Formula; Case; Functional; Remark; Energy of the most strongly bound state found (relative to the separated reactants) [eV]; Reaction energy (from the most strongly bound state found to the separated products) [eV]
fluorinated (0001)-oriented alpha-phase Al₂O₃, fluorine areal density 10.2×10¹⁴ cm⁻²; ligand transfer F* + Hhfac → hfac* + HF, which hands hfac to a top Al atom (originally bonded to 2 O and 2 F), 1.37 nm² supercell; RPBE//r2SCAN+rVV10; "not checked against measurements; the starting site has a lower form"; 0.15; 0.15
amorphous HfO₂ with 6.7×10¹⁴ F atoms/cm²; ligand transfer F* + Sn(acac)2 → acac* + SnF(acac), which hands acac to a top Hf atom (originally bonded to 5 F and 1 O), 1.19 nm² supercell; RPBE//r2SCAN+rVV10; "not checked against measurements; one patch of a glass that a learned potential made; the surface is metastable, as it has a lower form"; -0.41; -0.01